transition-state theory on ωB97M-V//r²SCAN+rVV10 gives Mo(CO)6 adsorbed on OCH3-terminated α-cristobalite SiO2(101) (4.9 OCH3/nm²) (1.63 nm² supercell) (remark: not checked against measurements; a lower, reacted state exists) a log10[k_des,mol (s⁻¹)] at 150 °C of 11.7 and a log10[k_des,mol (s⁻¹)] at 250 °C of 12.7.
transition-state theory on optB88-vdW//r²SCAN+rVV10 predicts that the reaction MeSO3H → CH3O3S* + H* (by C-H scission; MeSO3H = methanesulfonic acid) on bare Ru(0001) (1.01 nm² cell, gas at 10 Pa) (remark: r2SCAN+rVV10 missed its lab check on sticking probabilities; a lower, reacted state exists; with estimated vibrations) has a log10 of the rate constant from the adsorbed state in s⁻¹ at 250 °C of 6.8.
ωB97M-V//r²SCAN+rVV10 predicts that tris(methylcyclopentadienyl)yttrium adsorbed on a full inhibitor layer of (dimethylamino)trimethylsilane (bound by SiMe3(NMe2) + H* → SiC3H9* + C2H7N; 2.5 per nm²) on amorphous HfO2 with 6.7 OH/nm² (1.19 nm² supercell) (remark: not checked against measurements; one patch of a glass that a learned potential made) has an E_ads of the molecule (negative = bound) of -1.08 eV.
RPBE//r²SCAN+rVV10 gives the reaction 2 PC4H10O3* → PC4H10O2* + PC4H9O3* + HO* at a full inhibitor layer of butylphosphonic acid (bound by BuPO3H2 → PC4H10O3* + ½ H2; 5.6 per nm²) on pristine TiN(100) (1.78 nm² supercell) (remark: r2SCAN+rVV10 missed its lab check on layers' densities and losses) an energy barrier to reaction of 2.95 eV.
transition-state theory on rev-vdW-DF2//r²SCAN+rVV10 gives the reaction Hf(NMe2)4 → C8H23HfN4* + H* (by C-H scission; Hf(NMe2)4 = tetrakis(dimethylamido)hafnium) at a full inhibitor layer of (3-aminopropyl)triethoxysilane (bound by APTES → SiC7H18NO2* + C2H5O*; 1.3 per nm²) on clean W(110) surface (at a gas pressure of 10 Pa, in a 1.48 nm² simulation cell) (remark: not checked against measurements; its electronic state is in doubt; the reference layer relaxed to a lower form; with estimated vibrations) a log10 of the rate constant from the adsorbed state in s⁻¹ at 250 °C of -8.3.
transition-state theory on optB88-vdW//r²SCAN+rVV10 predicts that the reaction Ru(EtCp)2 → C14H17Ru* + H* (by C-H scission; Ru(EtCp)2 = bis(ethylcyclopentadienyl)ruthenium) at a full inhibitor layer of pyridine (bound by pyridine → C5H4N* + H*; 2.0 per nm²) on amorphous MoO3 with 4.1 OH/nm² (model of the native oxide on Mo) (at a gas pressure of 10 Pa, in a 1.46 nm² simulation cell) (remark: not checked against measurements; a higher saddle may lie on the way; a structure isn't fully relaxed; from a constrained structure, not a true saddle; its electronic state is in doubt; one patch of a glass that a learned potential made; with estimated vibrations) has a log10 of the rate constant from the adsorbed state in s⁻¹ at 250 °C of -22.2.
transition-state theory on optB88-vdW//r²SCAN+rVV10 gives the reaction Ru(EtCp)2 → C14H17Ru* + H* (by C-H scission; Ru(EtCp)2 = bis(ethylcyclopentadienyl)ruthenium) at a full inhibitor layer of butanethiol (bound by BuSH → C4H9S* + H*; 2.5 per nm²) on pristine TiC(100) (at a gas pressure of 10 Pa, in a 1.21 nm² simulation cell) (remark: not checked against measurements; an unconfirmed saddle; the product can fall back, so it assumes a further step that takes 1 s; with estimated vibrations) a log10 of the site-normalized net reaction rate in s⁻¹ at 150 °C, with competing channels neglected of -19.9, a log10 of the site-normalized net reaction rate in s⁻¹ at 250 °C, with competing channels neglected of -18.6 and a log10 of the site-normalized net reaction rate in s⁻¹ at 350 °C, with competing channels neglected of -17.8.
transition-state theory on r²SCAN+rVV10 gives the reaction N-H* + Ru(EtCp)2 → N-Ru(EtCp)* + EtCpH (Ru(EtCp)2 = bis(ethylcyclopentadienyl)ruthenium) at a full inhibitor layer of phenol (bound by phenol → C6H5O* + H*; 1.7 per nm²), less one molecule per cell, on a-Si3N4 with 4.3 NH2/nm² and 4.3 NH/nm² (at a gas pressure of 10 Pa, in a 1.16 nm² simulation cell) (remark: not checked against measurements; an unconfirmed saddle; its edge-sharing tetrahedra may be unusually reactive; one patch of a glass that a learned potential made; the slab has a lower form; with estimated vibrations) an Arrhenius activation energy referenced to the adsorbed state at 250 °C of 2.34 eV, a log10 A (s⁻¹), reaction from the adsorbed state, 250 °C of 12.9, a log10 of the rate constant from the adsorbed state in s⁻¹ at 250 °C of -9.6, a log10 of the backward rate constant (s⁻¹) at 250 °C of 9.1 and a log10 of the reaction probability per surface collision at 250 °C of -20.6.
rev-vdW-DF2//r²SCAN+rVV10 gives the reaction [C6H13S]* + MoCl5 → Cl* + [C6H13S]MoCl4* at a full inhibitor layer of hexanethiol (bound by HexSH → C6H13S* + ½ H2; 5.9 per nm²) on clean Mo(110) surface (1.54 nm² supercell) (remark: not checked against measurements; the top may be a constrained point on the way into the layer) a ΔE_TS (vs. separated reactants) of 1.58 eV.
transition-state theory on optB88-vdW//r²SCAN+rVV10 gives the reaction AlH3(NMe3) → AlH2(NMe3)* + H* (AlH3(NMe3) = trihydrido(trimethylamine)aluminium) at a full inhibitor layer of butanethiol (bound by BuSH → C4H9S* + ½ H2; 6.1 per nm²) on clean Cu(111) surface (at a gas pressure of 10 Pa, in a 1.48 nm² simulation cell) (remark: not checked against measurements; a surface atom is drawn up, over an unknown barrier; from a constrained structure, not a true saddle; the final products' energy is unknown; with estimated vibrations) a log10 of the site-normalized net reaction rate in s⁻¹ at 150 °C, with competing channels neglected of -34.0, a log10 of the site-normalized net reaction rate in s⁻¹ at 250 °C, with competing channels neglected of -27.5 and a log10 of the site-normalized net reaction rate in s⁻¹ at 350 °C, with competing channels neglected of -23.1.
transition-state theory on optB88-vdW//r²SCAN+rVV10 predicts that the reaction [C6H6N]* + MoO2Cl2 → Cl* + [C6H6N]MoO2Cl at a full inhibitor layer of aniline (bound by aniline → C6H6N* + ½ H2; 4.3 per nm²) on pristine NiAl(110) (at a gas pressure of 10 Pa, in a 0.92 nm² simulation cell) (remark: not checked against measurements; from a constrained structure, not a true saddle; the top may be a constrained point on the way into the layer; with estimated vibrations) has a log10 of the rate constant from the adsorbed state in s⁻¹ at 400 °C of 1.0.
rev-vdW-DF2//r²SCAN+rVV10 predicts that HfCl4 adsorbed on a full inhibitor layer of (dimethylamino)trimethylsilane (bound by SiMe3(NMe2) + H* → SiC3H9* + C2H7N; 2.3 per nm²), less one molecule per cell, on hydroxylated rutile SnO2(110), with 4.7 terminal OH and 4.7 bridging OH per nm² (1.29 nm² supercell) (remark: not checked against measurements; sensitive to the slab's thickness) has an E_ads of the molecule (negative = bound) of -1.37 eV.
transition-state theory on HSE06-D3(BJ)//r²SCAN+rVV10 gives the reaction O-H* + Mo(PhEt)2 → O-Mo(PhEt)(PhEt·H)* (Mo(PhEt)2 = bis(ethylbenzene)molybdenum) on (0001) surface of wurtzite CoO bearing 5.7 bridging OH groups per square nanometre, representing cobalt native oxide (at a gas pressure of 10 Pa, in a 1.40 nm² simulation cell) (remark: r2SCAN+rVV10 missed its lab check on sticking probabilities; a lower path may exist; the product can fall back, so it assumes a further step that takes 1 s; with estimated vibrations) a log10 of the site-normalized net reaction rate in s⁻¹ at 150 °C, with competing channels neglected of -16.7, a log10 of the site-normalized net reaction rate in s⁻¹ at 250 °C, with competing channels neglected of -16.3, a log10 of the site-normalized net reaction rate in s⁻¹ at 350 °C, with competing channels neglected of -15.9 and a log10 of the site-normalized net reaction rate in s⁻¹ at 450 °C, with competing channels neglected of -15.7.
r²SCAN+rVV10 gives the reaction Ge-H* + Ru(tmm)(CO)3 → Ge-Ru(CO)3(tmm·H)* (Ru(tmm)(CO)3 = tricarbonyl(trimethylenemethane)ruthenium) on Si0.5Ge0.5(100) with Si-OH and Ge-H on every dimer, zigzagging between the two sides of the row (1.22 nm² supercell) (remark: one random arrangement of the alloy) a product-state length of the newly formed H–C bond of 1.09 Å and a product-state length of the newly formed Ru–Ge bond of 2.72 Å.
transition-state theory on optB88-vdW//r²SCAN+rVV10 predicts that HfCl4 adsorbed on a full inhibitor layer of acetic acid (bound by AcOH + OH* → C2H3O2* + H2O; 4.5 per nm²), less one molecule per cell, on hydroxylated monoclinic ZrO2(-111), with 4.5 bridging OH per nm² (1.33 nm² cell) (remark: not checked against measurements; with estimated vibrations) has a k_B T² d ln k_des/dT for molecular desorption at 250 °C of 2.04 eV, a log10[k_des,mol (s⁻¹)] at 150 °C of -7.1, a log10[k_des,mol (s⁻¹)] at 250 °C of -2.4 and a log10[k_des,mol (s⁻¹)] at 350 °C of 0.8.
rev-vdW-DF2//r²SCAN+rVV10 predicts that the reaction butanal → C4H7O* + H* (by C-H scission, on the surface's metal atoms) on bare cubic TaN(100), distorted (1.54 nm² cell) (remark: r2SCAN+rVV10 missed its lab check on barriers; a lower path may exist; a structure isn't fully relaxed; its electronic state is in doubt; the ideal slab's distortion is peculiar to this cell) has a ΔE_TS (vs. separated reactants) of -1.22 eV.
transition-state theory on HSE06-D3(BJ)//r²SCAN+rVV10 predicts that H2 adsorbed on AlN(0001), with NH2 on three in four of the top Al atoms and NH3 on the rest, carrying the product of N-H* + Ru(acac)2(CO)2 → N-Ru(acac)(CO)2* + Hacac (at a gas pressure of 10 Pa, in a 1.00 nm² simulation cell) (remark: not checked against measurements; the polar slab has an unscreened field; the precursor's own reaction is doubtful) has a log₁₀ of the equilibrium fractional surface coverage of the undissociated molecule at 250 °C, reactions excluded of -7.9.
optB88-vdW//r²SCAN+rVV10 gives the reaction MoO2Cl2 → MoO2Cl* + Cl* at a full inhibitor layer of (dimethylamino)trimethylsilane (bound by SiMe3(NMe2) → SiC5H14N* + ½ H2; 2.0 per nm²) on clean Rh(111) surface (0.99 nm² supercell) (remark: not checked against measurements; its electronic state is in doubt; r2SCAN+rVV10's magnetism here may be an artefact) a ΔE_TS (vs. separated reactants) of -0.78 eV, an E_a from the adsorbed state of 0.95 eV and a ΔE_rxn (separated reactants → adsorbed products) of -2.25 eV.